With transition-state theory on ωB97M-V//r2SCAN+rVV10, we obtain for H2 adsorbed on a full inhibitor layer of butyl(dimethylamino)dimethylsilane (bound by SiMe2(nBu)(NMe2) + H* → SiC6H15* + C2H7N; 0.7 per nm²) on SiOCH, modeled as methylated amorphous SiO₂ with 2.8 Si-CH₃ and 1.4 OH per nm² (1.45 nm² supercell) (remark: r2SCAN+rVV10 missed its lab check on layers' densities and losses; one patch of a glass that a learned potential made; the slab may have a lower form) a log10 of the rate constant of molecular desorption in s⁻¹ (150 °C) of 11.2, a log10 of the rate constant of molecular desorption in s⁻¹ (250 °C) of 11.1, a log10 of the rate constant of molecular desorption in s⁻¹ (350 °C) of 11.0 and a log10 of the rate constant of molecular desorption in s⁻¹ (450 °C) of 11.0.

With transition-state theory on HSE06-D3(BJ)//r2SCAN+rVV10, we obtain for tricarbonyl(trimethylenemethane)ruthenium adsorbed on a full inhibitor layer of 2,2,6,6-tetramethyl-3,5-heptanedione (enol) (bound by Hthd + NH2* → C11H19O2* + NH3; 1.7 per nm²) on a-Si₃N₄ with 4.3 NH₂/nm² and 4.3 NH/nm² (1.16 nm² supercell) (remark: not checked against measurements; one patch of a glass that a learned potential made; the slab has a lower form; with estimated vibrations) a log10 of the rate constant of molecular desorption in s⁻¹ (150 °C) of 12.8.

With transition-state theory on optB88-vdW//r2SCAN+rVV10, we obtain for tetrakis(dimethylamido)hafnium adsorbed on a full inhibitor layer of pyridine (bound by pyridine → C5H4N* + ½ H2; 4.5 per nm²), less one molecule per cell, on bare (100) face of TiN (1.78 nm² supercell) (remark: not checked against measurements; its electronic state is in doubt; with estimated vibrations) a log10 of the rate constant of molecular desorption in s⁻¹ (150 °C) of 10.0, a log10 of the rate constant of molecular desorption in s⁻¹ (250 °C) of 11.8 and a log10 of the rate constant of molecular desorption in s⁻¹ (350 °C) of 12.9.

Calculations on Mo(CO)6 adsorbed on a full inhibitor layer of isopropanol (bound by iPrOH → C3H7O* + ½ H2; 4.0 per nm²) on pristine W(110) (1.48 nm² supercell) with transition-state theory on optB88-vdW//r2SCAN+rVV10 (remark: not checked against measurements; it binds more strongly between the inhibitors; with estimated vibrations) yield a log10 of the rate constant of molecular desorption in s⁻¹ (150 °C) of 10.7, a log10 of the rate constant of molecular desorption in s⁻¹ (250 °C) of 11.8 and a log10 of the rate constant of molecular desorption in s⁻¹ (350 °C) of 12.6.

With transition-state theory on optB88-vdW//r2SCAN+rVV10, we obtain for (2,4-dimethylpentadienyl)(ethylcyclopentadienyl)ruthenium adsorbed on a full inhibitor layer of acetic acid (bound by AcOH → C2H3O2* + ½ H2; 7.6 per nm²), less one molecule per cell, on pristine Ru(0001) (1.57 nm² supercell) (remark: not checked against measurements; with estimated vibrations) a log10 of the rate constant of molecular desorption in s⁻¹ (150 °C) of 11.7.

Calculations on a full inhibitor layer of aniline (bound by aniline → aniline*) on amorphous Al2O3 with 7.2 F per nm² (1.11 nm² cell, 0.9 molecules per nm²) with transition-state theory on optB88-vdW//r2SCAN+rVV10 (remark: r2SCAN+rVV10 missed its lab check on layers' densities and losses; one more molecule would fit; one patch of a glass that a learned potential made; the slab has a lower form) yield a log10 of the rate constant of molecular desorption in s⁻¹ (150 °C) of -5.1, a log10 of the rate constant of molecular desorption in s⁻¹ (250 °C) of -0.6, a log10 of the rate constant of molecular desorption in s⁻¹ (350 °C) of 2.4 and a log10 of the rate constant of molecular desorption in s⁻¹ (450 °C) of 4.5.